Calculated properties

r2SCAN, for the best-conducting or the mean polarisation predicts that HfWSi (Pnma) (remark: above a zero of ε1 at 1.45 eV that is too damped to count) has an energy of the lowest plasmon for the best-conducting or the mean polarisation of 21.52 eV.

r2SCAN, for the best-conducting or the mean polarisation gives LiMgSn₄ (P4/mmm) an energy of the lowest plasmon for the best-conducting or the mean polarisation of 13.91 eV.

r2SCAN+rVV10, for the best-conducting or the mean polarisation gives Sb₂Th (P4/nmm) an energy of the lowest plasmon for the best-conducting or the mean polarisation of 15.25 eV.

r2SCAN, for the best-conducting or the mean polarisation predicts that cubic double perovskite Ba₂MgO₆Re has an energy of the lowest plasmon for the best-conducting or the mean polarisation of 0.91 eV.

r2SCAN, for the best-conducting or the mean polarisation gives Tc₂Ti₅Zn (P4/mmm) (wavelength: 633, thickness: 10) an energy of the lowest plasmon for the best-conducting or the mean polarisation of 15.26 eV.

r2SCAN, for the best-conducting or the mean polarisation predicts that Li₂PtSi (P6₃/mmc) (remark: above a zero of ε1 at 4.55 eV that is too damped to count) has an energy of the lowest plasmon for the best-conducting or the mean polarisation of 9.71 eV.

PBEsol, for the best-conducting or the mean polarisation gives PPd₆SiZn₂ (P4mm) (wavelength: 532, thickness: 10) an energy of the lowest plasmon for the best-conducting or the mean polarisation of 17.26 eV.

r2SCAN, for the best-conducting or the mean polarisation gives BaIr₂Si₂ (I4/mmm) (wavelength: 633, thickness: 10) (remark: above a zero of ε1 at 1.20 eV that is too damped to count) an energy of the lowest plasmon for the best-conducting or the mean polarisation of 8.92 eV.

r2SCAN, for the best-conducting or the mean polarisation predicts that BeCaGe (P4/nmm) has an energy of the lowest plasmon for the best-conducting or the mean polarisation of 14.55 eV.

PBEsol, for the best-conducting or the mean polarisation gives CaGeSi (I41md) (wavelength: 300, thickness: 10) an energy of the lowest plasmon for the best-conducting or the mean polarisation of 14.14 eV.

r2SCAN, for the best-conducting or the mean polarisation gives GaLiMg (P3m1) an energy of the lowest plasmon for the best-conducting or the mean polarisation of 12.46 eV.

r2SCAN, for the best-conducting or the mean polarisation gives Mg₂Rh (Pnma) an energy of the lowest plasmon for the best-conducting or the mean polarisation of 14.25 eV.

r2SCAN, for the best-conducting or the mean polarisation gives Bi₂O₆RbSr (P4/mmm) an energy of the lowest plasmon for the best-conducting or the mean polarisation of 1.52 eV.

r2SCAN, for the best-conducting or the mean polarisation predicts that CaCdMg (Pnma) has an energy of the lowest plasmon for the best-conducting or the mean polarisation of 8.93 eV.

r2SCAN+D4, for the best-conducting or the mean polarisation predicts that Bi₂S₅Ti₂ (P-3m1) has an energy of the lowest plasmon for the best-conducting or the mean polarisation of 7.27 eV.

r2SCAN, for the best-conducting or the mean polarisation gives Nb9Pd (R-3m) (wavelength: 633, thickness: 10) (remark: above a zero of ε1 at 4.12 eV that is too damped to count) an energy of the lowest plasmon for the best-conducting or the mean polarisation of 11.20 eV.

r2SCAN+rVV10, for the best-conducting or the mean polarisation gives Ti3O5 (C2/m) an energy of the lowest plasmon for the best-conducting or the mean polarisation of 2.41 eV.

r2SCAN, for the best-conducting or the mean polarisation predicts that Au₃In₂Li₆Sb (I-4m2) (remark: above a zero of ε1 at 2.31 eV that is too damped to count) has an energy of the lowest plasmon for the best-conducting or the mean polarisation of 11.08 eV.

r2SCAN+rVV10, for the best-conducting or the mean polarisation predicts that ordered PtGa₁.₅Al₀.₅ (Pn-3m) has an energy of the lowest plasmon for the best-conducting or the mean polarisation of 17.33 eV.

r2SCAN+rVV10, for the best-conducting or the mean polarisation gives shandite-type Ni₃Pb₂Se₂ (remark: above a zero of ε1 at 0.87 eV that is too damped to count) an energy of the lowest plasmon for the best-conducting or the mean polarisation of 15.27 eV.

r2SCAN, for the best-conducting or the mean polarisation predicts that Rb₄Te (R-3m) has an energy of the lowest plasmon for the best-conducting or the mean polarisation of 1.73 eV.

r2SCAN+rVV10, for the best-conducting or the mean polarisation predicts that HgI₄ (P-4m2) has an energy of the lowest plasmon for the best-conducting or the mean polarisation of 2.31 eV.

r2SCAN, for the best-conducting or the mean polarisation predicts that Cu₃S₂ (Pn-3m) has an energy of the lowest plasmon for the best-conducting or the mean polarisation of 1.74 eV.

PBEsol, for the best-conducting or the mean polarisation gives Zr2CuP2 (P63/mmc) (wavelength: 633, thickness: 10) (remark: above a zero of ε1 at 1.66 eV that is too damped to count) an energy of the lowest plasmon for the best-conducting or the mean polarisation of 18.78 eV.